formula & case & functional & remark & binding energy E_b of the carbon 1s level with respect to the vacuum level of the surface without adsorbates (calibrated to one measured line) [eV] \\
\hline
dried a-SiO₂ with strained, exposed Si atoms and 1.4 free OH groups per nm² & C atom (bonded to 3 H and Si; one of 3 alike) of intact adsorbed SiHMe3, at a coverage of 0.69/nm² & PBEsol ΔSCF on r2SCAN+rVV10 geometries & its lab check passed, but had no case like this; one small patch, and a learned potential made the glass; the surface is metastable, as it has a lower form; at best metastable, as a reacted form is lower & 290.47 \\